When a Zr_Al center in α-Al2O3 (in its lowest form at each charge) is calculated with r²SCAN (remark: the supercell may bias an open shell's anisotropy; not checked against measurements), the slope of the formation energy with tensile biaxial strain in the (001) plane (charge 0) is -359 meV/%, the slope of the formation energy with tensile strain under uniaxial stress along [100] (charge 0, minimum over orientations) is -135 meV/% and the slope of the formation energy with tensile strain under uniaxial stress along [100] (charge 0, maximum over orientations) is -116 meV/%. We ran HSE on the Si_Hf-O_i associate in HfO2 [Pca21] (in its lowest form at each charge) (remark: the supercell may bias an open shell's anisotropy; not checked against measurements) and found that its slope of the formation energy with tensile biaxial strain in the (001) plane (charge +1, Fermi level at the valence band top) is -206 meV/% and its slope of the formation energy with tensile strain under uniaxial stress along [100] (charge +1, Fermi level at the valence band top) is -117 meV/%.